Computed values

Crystal  Case  Method  Mean C-Ru bond length to the surface [angstrom]  Mean O-Ru bond length to the surface [angstrom]  Average Bader charge on each molecule's largest adsorbed fragment [e]  Supercell dipole moment change from the uninhibited surface, positive when the positive end points to the vacuum [e Å]
bare Ru(0001)  inhibitor layer of acetylacetone (enol) (bound by Hacac → C5H7O2* + ½ H2), 1.57 nm² cell, 0.6 molecules per nm²  r²SCAN+rVV10  2.22  2.16  -0.68  0.55